PBEsol ΔSCF on r2SCAN+rVV10 geometries predicts that a surface Ir atom (bonded to 9 Ir, and to N of the adsorbate; 0.1 Å above the adsorbate-free surface's top heavy atom; one of 3 alike) beside intact adsorbed W(NtBu)2(NMe2)2 on adsorbate-free Ir(111) (coverage 0.63 per nm²) (remark: its lab check passed, but had no case like this) has an Ir 4f7/2 binding energy (referenced to the Fermi level, calibrated to one measured line) of 60.69 eV and an Ir 4f7/2 binding energy shift relative to the substrate peak of -0.12 eV.